{"compound": "adsorbate-free Mo(110)", "system": "surface Mo atom (bonded to 10 Mo, and to O and C of the adsorbate; level with the adsorbate-free surface's top heavy atom; one of 4 alike) beside the adsorbed product of the step Ru(dmbd)(CO)3 → Ru(dmbd)(CO)2* + CO* (dmbd = 2,3-dimethylbutadiene), coverage 0.89 per nm²", "method": "r²SCAN on r²SCAN+rVV10 geometries", "remark": "the product may have lower forms", "Q_Bader of Mo (ground state) [e]": 0.33, "q_Bader(Mo) with the core hole (hole charge included) [e]": -0.13, "max–min spread in initial-state Mo 3d5/2 chemical shifts among like atoms [eV]": 0.13}